Calculated properties

| Compound | Symmetry | Method | Result |
|---|---|---|---|
| BaPd4In2 | I4/mcm | r²SCAN | formation energy -0.6 eV atom⁻¹ |
| KI2 | No. 139 | r²SCAN+rVV10 | DOS effective mass md* of the conduction band 1.1 mₑ; NC (300 K) 3.1e+19 cm^-3; E_CB2 − E_CB1 2.18 eV; effective mass of a hole (m*h) 0.73 mₑ; hole density-of-states effective mass 3.8 mₑ; NV (300 K) 1.9e+20 cm^-3 |